Calculated properties

Calculations on Cs2SnVCl6 (Fm-3m) with r2SCAN+U+rVV10 shifted to the HSE06 gap yield a photon energy at which the direct absorption coefficient reaches 10 μm⁻¹ of 4.56 eV, an α_direct at λ = 589 nm of 0.00 per μm and a theoretical maximum power conversion efficiency of a 0.5 μm thick solar cell from direct absorption of 0.9 %.
With r2SCAN+rVV10 shifted to the HSE06 gap, we obtain for Li3(NH3)12AsSe4 (I-43m) a photon energy at which the direct absorption coefficient reaches 10 μm⁻¹ of 3.52 eV, an α_direct at λ = 589 nm of 0.00 per μm and a theoretical maximum power conversion efficiency of a 0.5 μm thick solar cell from direct absorption of 1.1 %.
With r2SCAN shifted to the HSE06 gap, we obtain for RbEu3F10 (Fm-3m) a photon energy at which the direct absorption coefficient reaches 10 μm⁻¹ of 5.14 eV, an α_direct at λ = 589 nm of 0.00 per μm and a theoretical maximum power conversion efficiency of a 0.5 μm thick solar cell from direct absorption of 0.0 %.
With r2SCAN shifted to the HSE06 gap + SOC, we obtain for BiAsN (C2/m) (remark: The value of refractive_index_at_long_wavelengths lies beyond what a crystal can have, so it's doubtful) a photon energy at which the direct absorption coefficient reaches 10 μm⁻¹ of 0.40 eV, an α_direct at λ = 589 nm of 78 per μm and a theoretical maximum power conversion efficiency of a 0.5 μm thick solar cell from direct absorption of 2.9 %.
With r2SCAN shifted to the HSE06 gap, we obtain for Rb2AgGdF6 (Fm-3m) a photon energy at which the direct absorption coefficient reaches 10 μm⁻¹ of 5.98 eV, an α_direct at λ = 589 nm of 0.00 per μm and a theoretical maximum power conversion efficiency of a 0.5 μm thick solar cell from direct absorption of 0.0 %.
Calculations on Fr2HoAgF6 (Fm-3m) with r2SCAN shifted to the HSE06 gap yield a photon energy at which the direct absorption coefficient reaches 10 μm⁻¹ of 7.97 eV, an α_direct at λ = 589 nm of 0.00 per μm and a theoretical maximum power conversion efficiency of a 0.5 μm thick solar cell from direct absorption of 0.0 %.
With r2SCAN shifted to the HSE06 gap, we obtain for Rb2CaZnF6 (Fm-3m) a photon energy at which the direct absorption coefficient reaches 10 μm⁻¹ of 9.66 eV, an α_direct at λ = 589 nm of 0.00 per μm and a theoretical maximum power conversion efficiency of a 0.5 μm thick solar cell from direct absorption of 0.0 %.
With r2SCAN+U shifted to the HSE06 gap, we obtain for Tl2CaNiF6 (Fm-3m) a photon energy at which the direct absorption coefficient reaches 10 μm⁻¹ of 5.60 eV, an α_direct at λ = 589 nm of 0.00 per μm and a theoretical maximum power conversion efficiency of a 0.5 μm thick solar cell from direct absorption of 0.0 %.
Calculations on Rb2ZnNiF6 (Fm-3m) with r2SCAN+U shifted to the HSE06 gap yield a photon energy at which the direct absorption coefficient reaches 10 μm⁻¹ of 7.05 eV, an α_direct at λ = 589 nm of 0.00 per μm and a theoretical maximum power conversion efficiency of a 0.5 μm thick solar cell from direct absorption of 0.0 %.
With r2SCAN shifted to the HSE06 gap, we obtain for Ba2HfZrO6 (Fm-3m) a photon energy at which the direct absorption coefficient reaches 10 μm⁻¹ of 5.72 eV, an α_direct at λ = 589 nm of 0.00 per μm and a theoretical maximum power conversion efficiency of a 0.5 μm thick solar cell from direct absorption of 0.0 %.
Calculations on LiTi2Cl6 (C2/m) with r2SCAN+U+rVV10 shifted to the HSE06 gap yield a photon energy at which the direct absorption coefficient reaches 10 μm⁻¹ of 1.22 eV.
With r2SCAN shifted to the HSE06 gap, we obtain for Li4Be3(PO4)3Br (P-43n) a photon energy at which the direct absorption coefficient reaches 10 μm⁻¹ of 8.59 eV, an α_direct at λ = 589 nm of 0.00 per μm and a theoretical maximum power conversion efficiency of a 0.5 μm thick solar cell from direct absorption of 0.0 %.
With r2SCAN shifted to the HSE06 gap, we obtain for Rb2Sr2(CO3)3 (I213) a photon energy at which the direct absorption coefficient reaches 10 μm⁻¹ of 7.93 eV, an α_direct at λ = 589 nm of 0.00 per μm and a theoretical maximum power conversion efficiency of a 0.5 μm thick solar cell from direct absorption of 0.0 %.
With r2SCAN shifted to the HSE06 gap, we obtain for RbLi3Zn4F12 (Im-3) a photon energy at which the direct absorption coefficient reaches 10 μm⁻¹ of 8.44 eV, an α_direct at λ = 589 nm of 0.00 per μm and a theoretical maximum power conversion efficiency of a 0.5 μm thick solar cell from direct absorption of 0.0 %.
Calculations on Ba2PmUO6 (Fm-3m) with r2SCAN+U shifted to the HSE06 gap yield a photon energy at which the direct absorption coefficient reaches 10 μm⁻¹ of 5.90 eV, an α_direct at λ = 589 nm of 0.00 per μm and a theoretical maximum power conversion efficiency of a 0.5 μm thick solar cell from direct absorption of 0.0 %.
With r2SCAN+U shifted to the HSE06 gap, we obtain for Ba2LuUO6 (Fm-3m) a photon energy at which the direct absorption coefficient reaches 10 μm⁻¹ of 5.56 eV, an α_direct at λ = 589 nm of 0.00 per μm and a theoretical maximum power conversion efficiency of a 0.5 μm thick solar cell from direct absorption of 0.0 %.
Calculations on Lu2Pd2O7 (Fd-3m) with r2SCAN shifted to the HSE06 gap yield a photon energy at which the direct absorption coefficient reaches 10 μm⁻¹ of 3.28 eV, an α_direct at λ = 589 nm of 0.00 per μm and a theoretical maximum power conversion efficiency of a 0.5 μm thick solar cell from direct absorption of 3.0 %.
Calculations on Rb2PrPuO6 (Fm-3m) with r2SCAN shifted to the HSE06 gap yield a photon energy at which the direct absorption coefficient reaches 10 μm⁻¹ of 3.31 eV, an α_direct at λ = 589 nm of 0.00 per μm and a theoretical maximum power conversion efficiency of a 0.5 μm thick solar cell from direct absorption of 2.4 %.
Calculations on Pm(BH4)3 (Fm-3c) with r2SCAN shifted to the HSE06 gap yield a photon energy at which the direct absorption coefficient reaches 10 μm⁻¹ of 5.95 eV, an α_direct at λ = 589 nm of 0.00 per μm and a theoretical maximum power conversion efficiency of a 0.5 μm thick solar cell from direct absorption of 0.0 %.
With r2SCAN+rVV10 shifted to the HSE06 gap, we obtain for C4N5S3 (P-1) a photon energy at which the direct absorption coefficient reaches 10 μm⁻¹ of 1.31 eV and a theoretical maximum power conversion efficiency of a 0.5 μm thick solar cell from direct absorption of 23.2 %.
With r2SCAN shifted to the HSE06 gap, we obtain for cubic perovskite AgMgF3 (Pm-3m) a photon energy at which the direct absorption coefficient reaches 10 μm⁻¹ of 6.52 eV, an α_direct at λ = 589 nm of 0.00 per μm and a theoretical maximum power conversion efficiency of a 0.5 μm thick solar cell from direct absorption of 0.0 %.
With r2SCAN shifted to the HSE06 gap, we obtain for sulfohalite (Na6(SO4)2ClF) a photon energy at which the direct absorption coefficient reaches 10 μm⁻¹ of 8.65 eV, an α_direct at λ = 589 nm of 0.00 per μm and a theoretical maximum power conversion efficiency of a 0.5 μm thick solar cell from direct absorption of 0.0 %.
Calculations on LaMn3Sc4O12 (Im-3) with r2SCAN+U shifted to the HSE06 gap yield a photon energy at which the direct absorption coefficient reaches 10 μm⁻¹ of 4.33 eV, an α_direct at λ = 589 nm of 0.00 per μm and a theoretical maximum power conversion efficiency of a 0.5 μm thick solar cell from direct absorption of 0.0 %.
Calculations on Fr2NaPuI6 (Fm-3m) with r2SCAN+rVV10 shifted to the HSE06 gap yield a photon energy at which the direct absorption coefficient reaches 10 μm⁻¹ of 5.14 eV, an α_direct at λ = 589 nm of 0.00 per μm and a theoretical maximum power conversion efficiency of a 0.5 μm thick solar cell from direct absorption of 1.0 %.